First-principles data

Task: estimate the optB86b-vdW result for a bilayer van der Waals heterostructure of PtSe₂ on HfSe₂ in the antiparallel AbC BaC configuration (sites lettered from the bottom, anions in capitals, strained to a common lattice) (remark: not checked against measurements).
Answer: electrostatic potential offset between vacuum plateaus (top minus bottom) -190.1 mV, frequency of the shearing vibration between rigid layers 11.7 1/cm and out-of-plane rigid-layer mode frequency 25.2 1/cm

Q: What does r2SCAN+rVV10 give for 2L MoSi₂N₄ (parallel, AbBcBbA BcCaCcB) (sites lettered from the bottom, anions in capitals) (remark: not checked against measurements)?
A: The electrostatic potential offset between vacuum plateaus (top minus bottom) is 129.3 mV, the change in average atomic-site electrostatic potential from the bottom layer to the top layer is 126.3 mV and the bottom-to-top interlayer electron transfer Δn is -2.61 ×10¹² cm⁻².

Q: What does HSE06-D3(BJ) on r2SCAN+rVV10 geometries give for the polar AbA BcB configuration of parallel bilayer MoSe₂ (sites lettered from the bottom, anions in capitals) (remark: not checked against measurements)?
A: The electrostatic potential offset between vacuum plateaus (top minus bottom) is -46.4 mV.

Task: estimate the rev-vdW-DF2 result for a parallel bilayer of PtSe2 on HfS2 in AbC AbC stacking (sites lettered from the bottom, anions in capitals, strained to a common lattice) (remark: not checked against measurements).
Answer: electrostatic potential offset between vacuum plateaus (top minus bottom) -42.7 mV, frequency of the shearing vibration between rigid layers 16.7 1/cm and out-of-plane rigid-layer mode frequency 28.1 1/cm

Q: What does rev-vdW-DF2 give for Janus MoSSe (Se-Mo-S from bottom to top) on monolayer WSe₂ with AbA BaB stacking (sites lettered from the bottom, anions in capitals, strained to a common lattice) (remark: not checked against measurements)?
A: The electrostatic potential offset between vacuum plateaus (top minus bottom) is -775.5 mV, the frequency of the shearing vibration between rigid layers is 18.3 1/cm and the out-of-plane rigid-layer mode frequency is 30.6 1/cm.

Task: estimate the rev-vdW-DF2 result for an AbbA CbA-stacked antiparallel heterobilayer of ZrSe₂ on GaSe (sites lettered from the bottom, anions in capitals, strained to a common lattice) (remark: not checked against measurements).
Answer: electrostatic potential offset between vacuum plateaus (top minus bottom) -95.9 mV, frequency of the shearing vibration between rigid layers 16.7 1/cm and out-of-plane rigid-layer mode frequency 29.1 1/cm

Task: estimate the rev-vdW-DF2 result for a bilayer of α-In2Se3-type In2S3 (fourfold side down) in AbBcA AbBcA stacking (sites lettered from the bottom, anions in capitals) (remark: not checked against measurements; rough, as the gap is nearly or fully closed; a layer's own planes slip at some shifts, so it may keep its form only by symmetry).
Answer: electrostatic potential offset between vacuum plateaus (top minus bottom) -2525.1 mV

Q: What does HSE06-D3(BJ) on r2SCAN+rVV10 geometries give for R-type (parallel) bilayer InSe with the stacking sequence AbbA BccB (under a vertical pressure of 2 GPa, sites lettered from the bottom, anions in capitals) (remark: not checked against measurements)?
A: The electrostatic potential offset between vacuum plateaus (top minus bottom) is -2.2 mV.